Computed values

Crystal; Symmetry; Case; Method; Density of states within about 0.4 eV of the Fermi level [states/eV per atom]
monoclinic zirconium ditelluride (ZrTe2); C2/m, no. 12; Te-site Bi, 1 of 24 replaced; r2SCAN+D3(BJ); 0.276
tetragonal TaVPt14; P4/mmm, no. 123; neutral vacancy on the Pt sublattice (site 1 of 5), simulation box of 32 atoms; r2SCAN meta-GGA; 0.958